Calculated properties

Crystal & Symmetry & Theory & Result \\
\hline
Ca2In2O5 & I4/mmm & SevenNet-l3i5 (machine-learned potential) & formation enthalpy -1.69 eV per atom \\
IrAl3 & Pmm2 & BLYP & cell volume per atom 15.3 Å³ per atom \\
SnSi & I2_12_12_1 & PET-OMat-S (machine-learned potential) & cell volume per atom 27.6 Å³ per atom \\
Mg3FeF8 & Cmmm & TPSS & largest atomic spin magnetic moment 3.416 μB \\